Computed values

| compound | space group | system | experiment | theory | remark | formation energy [eV atom⁻¹] |
|---|---|---|---|---|---|---|
| Au4Ga4SSe7 | P3m1 | - | - | LDA | doubtful: it includes the strain energy of another functional's geometry | 0.1 |
| Gd3GaO6 | Cmc21 | - | - | PBE+U | - | -3.5 |
| Fe2PtNi | C2/m | - | - | RPBE | doubtful: it includes the strain energy of another functional's geometry | -0.1 |
| NbTe2 (niobium ditelluride) | Pa-3 | - | - | optB86b-vdW | doubtful: it includes the strain energy of another functional's geometry | 0.0 |
| TaW3S7Se | P3m1 | - | - | optB88-vdW | doubtful: it includes the strain energy of another functional's geometry | -1.0 |
| Ge2SbAsTe5 | P3m1 | - | - | SevenNet-0 (machine-learned potential) | doubtful: it includes the strain energy of another functional's geometry | -0.1 |
| NbCrPb | P-62m | - | - | PBEsol | - | 0.6 |
| CuMn7C2 | P4/mmm | - | - | LDA | doubtful | 0.1 |
| Ni4AgCuSn2 | R-3m | - | - | PBE | - | -0.1 |
| AgCuAl3 | P2/m | - | - | PET-OMat-S (machine-learned potential) | - | -0.1 |
| NbWMoS6 | - | two-dimensional structure | - | LDA | - | -1.1 |
| TiF2 (titanium difluoride) | Fm-3m | - | - | LDA | doubtful: it includes the strain energy of another functional's geometry | -2.9 |
| Na6SnWO8 | P2 | - | - | PBE | doubtful: it includes the strain energy of another functional's geometry | -1.8 |
| In3Au2AlSb6 | C222 | - | - | r²SCAN | - | -0.1 |
| InGa2Sb3 | Imm2 | - | - | PBEsol+D3(BJ) | - | 0.0 |
| Cr3NiAs4 | P-3m1 | - | - | r²SCAN | - | -0.4 |
| SnS2 (tin(IV) sulfide) | Pa-3 | - | SnS2 (berndtite, P-3m1): formation enthalpy = -149.8 kJ/mol (298 K) | PET-OMat-S+D3(BJ) (machine-learned potential) | - | -0.3 |
| HfZr2N3 | P-6m2 | - | - | PBEsol | - | -1.9 |
| Ba3SrZr2Sn2O12 | I4mm | - | - | SevenNet-0 (machine-learned potential) | - | -2.8 |
| NbSiC2 | P3m1 | P3m1 chemical order, 38% hetero-pairs | - | PET-OMAD-S (machine-learned potential) | - | 0.1 |
| Ga5InAs6 | P3m1 | - | - | PET-OMat-S (machine-learned potential) | - | -0.3 |
| FeNi2Sn3 | Cmmm | - | - | AM05 | - | -0.2 |
| Hf2SSe3 | P3m1 | - | - | PET-OMAD-S (machine-learned potential) | doubtful: it includes the strain energy of another functional's geometry | -1.4 |
| MnFe2Co | P3m1 | - | - | PET-OMat-S (machine-learned potential) | - | 0.0 |
| Ag2Cu3Se4 | P-43m | - | - | PBEsol | - | 0.0 |
| ZrGeSi | F222 | - | - | PET-OMat-S (machine-learned potential) | - | -0.5 |
| Ga3AlP2As2 | Fmm2 | - | - | PBE | - | -0.4 |
| TlInSSe | P4/mmm | - | - | PET-OMat-S (machine-learned potential) | - | -0.3 |
| KSb2NbO6 | P4mm | - | - | LDA | doubtful: it includes the strain energy of another functional's geometry | -2.0 |
| W2Si3 | Fmmm | - | - | PET-OMAD-S (machine-learned potential) | - | 0.2 |
| MgZnO2 | Cm | - | - | PBEsol | - | -2.1 |
| Nb2CN | P3m1 | - | - | PET-OMAD-S (machine-learned potential) | doubtful: it relaxed to a cell whose proportions differ from the given one's by over 8% | -0.4 |